Computed values

DFT (r2SCAN) run on triclinic Cu2Au10Ca [P-1], neutral N in an interstitial position (N_i), 26-atom cell finished: largest shift of a host atom = 0.527 Å
DFT (r2SCAN) run on monoclinic GaIn6ScN8 [C2/m], neutral Ga-on-In antisite defect (Ga_In) (site 2 of 3), 32-atom cell (remark: doubtful: the cells may differ in a second way, such as a distortion that only some of them made, so their differences needn't come from the stated change) finished: largest shift of a host atom = 0.307 Å
DFT (r2SCAN) run on monoclinic Al6Ni3NbTa2 [Cm], neutral Al vacancy (V_Al) (site 1 of 6), 36-atom cell finished: largest shift of a host atom = 0.162 Å
DFT (r2SCAN) run on monoclinic GaBP2 [Pm], neutral Li in an interstitial position (Li_i), 24-atom cell finished: largest shift of a host atom = 0.150 Å
DFT (r2SCAN) run on cubic InLaF6 [Fm-3m], neutral La self-interstitial (La_i), 32-atom cell finished: largest shift of a host atom = 0.512 Å
DFT (r2SCAN) run on tetragonal PdRu4Ti5 [P4/mmm], neutral Pd vacancy (V_Pd), 40-atom cell finished: largest shift of a host atom = 0.086 Å
DFT-PBEsol run on monoclinic In5N2As2Sb [Cm], neutral In vacancy (V_In) (site 1 of 5), 30-atom cell finished: largest shift of a host atom = 0.540 Å
DFT-PBEsol run on trigonal RhBa6Sb2 [P31m], neutral C in an interstitial position (C_i), 27-atom cell finished: largest shift of a host atom = 0.613 Å
r²SCAN+rVV10 run on orthorhombic NiTaTe2 [Pmna], neutral Ta self-interstitial (Ta_i), 32-atom cell finished: largest shift of a host atom = 0.653 Å
r²SCAN+D3(BJ) run on monoclinic SnHf4Se10 [C2/m], neutral Sn self-interstitial (Sn_i), 30-atom cell finished: largest shift of a host atom = 0.299 Å
DFT (r2SCAN) run on trigonal NbZnF6 [P312], neutral Ar in an interstitial position (Ar_i), 24-atom cell finished: largest shift of a host atom = 2.008 Å
DFT (r2SCAN) run on monoclinic MnCa5Se6 [C2/m], neutral Mn self-interstitial (Mn_i), 36-atom cell finished: largest shift of a host atom = 1.251 Å